Simulation summary

## KTe (P63/mmc), (11-20) surface, 8.3 Å film
N12 results
remark: doubtful: it includes the strain energy of another functional's geometry
surface energy: 0.20 J/m2

## (001) Sb4Ta5 surface (I4/m), film 3.5 angstroms in thickness
HSE06 hybrid DFT results
remark: doubtful: it includes the strain energy of another functional's geometry
surface energy: 1.65 J/m2

## (100) GePrTi surface (P4/nmm), film 4.0 angstroms in thickness
SevenNet-l3i5 (machine-learned potential) results
surface energy: 1.05 J/m2

## PdIn2 (Fm-3m), (111) surface, 14.7 Å film
TM results
remark: doubtful: it includes the strain energy of another functional's geometry
surface energy: 0.99 J/m2

## PdAuAl4 (P4/mmm), (101) surface, 13.7 Å film
DFT-LDA results
remark: doubtful: it includes the strain energy of another functional's geometry
surface energy: 1.29 J/m2

## (110) Al3CoNi3Pt surface (P4mm), film 10.0 angstroms in thickness
r2SCAN+rVV10 results
remark: doubtful: it includes the strain energy of another functional's geometry
surface energy: 2.26 J/m2

## (001) trinickel phosphide surface (Cmcm), film 6.6 angstroms in thickness
HISS results
remark: doubtful: it includes the strain energy of another functional's geometry
surface energy: 2.03 J/m2

## LaPdGa2Si (Imm2), (100) surface, 12.5 Å film
WC results
remark: doubtful: it includes the strain energy of another functional's geometry
surface energy: 1.26 J/m2

## (001) AgAs2 surface (P21/c), film 3.9 angstroms in thickness
rev-vdW-DF2 results
remark: doubtful: it includes the strain energy of another functional's geometry
surface energy: 0.64 J/m2

## (110) Mo3Nb surface (Fm-3m), film 6.7 angstroms in thickness
HSE12s results
remark: doubtful: it includes the strain energy of another functional's geometry
surface energy: 3.33 J/m2

## (010) C4MoSi3 surface (Cm), film 7.7 angstroms in thickness
DFT-LDA results
remark: doubtful: it includes the strain energy of another functional's geometry
surface energy: 2.35 J/m2

## (101) Bi3C2Sc6 surface (I4/mmm), film 8.7 angstroms in thickness
r2SCAN meta-GGA results
surface energy: 0.98 J/m2